| Formula | System | Theory | Remark | Result |
|---|---|---|---|---|
| dimerized Si(100)-(2×1) with one terminal Si-Cl bond per dimer atom | etch step (*Si)2(*SiCl)SiCl + Cl2(g) → (*Si)2SiCl2 + *SiCl2 (Cl2 breaking the Si-Si dimer bond; biaxially strained by +2%), simulation cell of 1.23 nm² | r2SCAN+rVV10 | a state is metallic, and so sensitive to the k-mesh; its electronic state is in doubt | outward dipole moment of the cell at the TS relative to the unreacted surface -0.27 e Å |
| Ge(100)-(2×1), with one F on each dimer atom | etch step (*Ge)2GeF2 + H2O(g) → (*Ge)GeF2(OH) + *GeH (H2O breaking the Ge-Ge back bond; once the site has reacted with 1 F2), 1.28 nm² cell | r2SCAN+rVV10 | - | outward dipole moment of the cell at the TS relative to the unreacted surface 0.14 e Å; Hirshfeld atomic charge q(O) of the reacting atom at the TS -0.19 e; Hirshfeld atomic charge q(H) of the reacting atom at the TS 0.02 e; change in outward dipole moment per cell from the initial surface to the adsorbed products 0.07 e Å |